Ti3Se4 (titanium selenide) [P6_3/m], (21-30)-oriented surface
functional: GGA-PBEsol
work function φ: 4.63 eV

Ba2Ta2O7 (barium tantalum oxide) [Cmcm]
functional: Boltzmann equation in the hybrid HSE06
relative coherence contribution to the lattice thermal conductivity at 300 K (BTE, HSE06): 15.27 %
phonon ⟨Γ/ω⟩ at 300 K (HSE06, BTE): 3.22 %
average κL at 300 K (HSE06, BTE): 3.36 W/(m K)
κl,avg (HSE06, T = 300 K, grain size 20 nm): 2.2 W/(m K)

Li3Se4 (lithium selenide) [C2/m]
functional: r²SCAN+D4
E_f: -0.83 eV/atom

GdTaO3 [P21]
functional: r²SCAN
average volume per atom: 12.9 A^3/atom

COF2 [Cmcm]
functional: HSE06
calculated bandgap: 8.05 eV

intermetallic Hg3Cd3In [I4mm]
functional: r²SCAN
total magnetic moment per atom: 0.00 Bohr magnetons per atom

Cu2Be7SnTe10 (copper beryllium tin telluride) [P-42_1m], temperature: 300
functional: r²SCAN
highest principal lattice thermal conductivity (LTC) at 300 K from an r2SCAN phonon BTE calculation: 13.04 W/(m K)
isotope-pure κph at T = 300 K, averaged over directions (BTE, r2SCAN): 11.83 W/(m K)
4-phonon to total scattering rate ratio for heat-carrying modes (phonon BTE, r2SCAN, 300 K): 11.0 %
phonon mean free path at 50% cumulative lattice thermal conductivity at 300 K (BTE, r2SCAN): 61.3 nm
a-axis lattice thermal conductivity at 300 K (r2SCAN, phonon BTE): 13.04 W/(m K)
r2SCAN lattice thermal conductivity κL in the b direction at 300 K from the phonon Boltzmann equation: 13.04 W/(m K)

intermetallic YZrFe4 [F-43m]
functional: r²SCAN
total magnetic moment per atom: 1.16 Bohr magnetons per atom